Formula  Functional  Result
TiS2(0001)/Ge(100) stack, lattice match 2  r2SCAN+rVV10  shortest distance across the interface 2.33 Å; interface dipole potential step ΔV 1.61 eV
Au(111)/BaTe(100) stack  r2SCAN+rVV10  shortest distance across the interface 2.83 Å; interface dipole potential step ΔV 1.93 eV
Bi2GeTe4(0001)/Si(111) stack  r2SCAN+rVV10  shortest distance across the interface 2.71 Å
Si(111)/CaMoO4(101) stack, lattice match 4  r2SCAN+rVV10  shortest distance across the interface 1.73 Å
CaCN2(01-12)/SiO2(001) (P4_12_12) stack  r2SCAN+rVV10  shortest distance across the interface 1.75 Å; interface dipole potential step ΔV -3.22 eV
TaB2(10-12)/Sr3As4(010) stack  r2SCAN+rVV10  shortest distance across the interface 2.47 Å; interface dipole potential step ΔV 1.01 eV
Cu2SnTe3(101)/BaO2(001) stack  r2SCAN+rVV10  shortest distance across the interface 1.92 Å; interface dipole potential step ΔV 0.612 eV
HgIn(01-12)/Rb2S(111) stack, lattice match 2  r2SCAN+rVV10  shortest distance across the interface 2.64 Å; interface dipole potential step ΔV 2.59 eV
PtSi(011)/PrOCl(001) stack  r2SCAN+rVV10  shortest distance across the interface 2.34 Å; interface dipole potential step ΔV 0.502 eV
MoB2(10-11)/Te(10-10) stack  r2SCAN+rVV10  shortest distance across the interface 2.23 Å; interface dipole potential step ΔV -0.120 eV
Au(111)/Rb2Se(111) stack  r2SCAN+rVV10  shortest distance across the interface 3.43 Å; interface dipole potential step ΔV 2.37 eV
MoP(0001)/CaNb2O6(100) stack  r2SCAN+rVV10  shortest distance across the interface 1.92 Å; interface dipole potential step ΔV 3.82 eV
zinc-blende BN(110)/SiO2(110) (I-42d) stack  r2SCAN+rVV10  shortest distance across the interface 1.43 Å
Fm-3m Al(111) on Fm-3m Xe(111)  r2SCAN+rVV10  shortest distance across the interface 4.04 Å; interface dipole potential step ΔV 0.215 eV
Na(100)/YPtSb(100) stack  r2SCAN+rVV10  shortest distance across the interface 2.95 Å; interface dipole potential step ΔV -1.15 eV
TmIn3(110)/YScO3(100) stack  r2SCAN+rVV10  shortest distance across the interface 2.14 Å; interface dipole potential step ΔV 0.961 eV
MoN(10-10)/GaP(110) stack  r2SCAN+rVV10  shortest distance across the interface 1.95 Å; interface dipole potential step ΔV 0.380 eV
Al(100)/K2MgH4(001) stack  r2SCAN+rVV10  shortest distance across the interface 3.91 Å; interface dipole potential step ΔV 0.842 eV
TiSe2(0001)/CuInS2(101) stack  r2SCAN+rVV10  shortest distance across the interface 2.41 Å; interface dipole potential step ΔV 0.311 eV
AuI(001)/Si(100) stack  r2SCAN+rVV10  shortest distance across the interface 2.87 Å; interface dipole potential step ΔV -0.712 eV
Pt(100)/Ta3N5(023) stack  r2SCAN+rVV10  shortest distance across the interface 2.00 Å; interface dipole potential step ΔV 0.553 eV
Bi3Se4(0001)/Sr3Ti2O7(001) stack  r2SCAN+rVV10  shortest distance across the interface 3.22 Å; interface dipole potential step ΔV 0.943 eV
Re(0001)/Pr2O2S(0001) stack  r2SCAN+rVV10  shortest distance across the interface 1.97 Å; interface dipole potential step ΔV 2.08 eV
hexagonal YSi2(11-20)/Sb2TeSe2(0001) stack  r2SCAN+rVV10  shortest distance across the interface 3.19 Å; interface dipole potential step ΔV -0.214 eV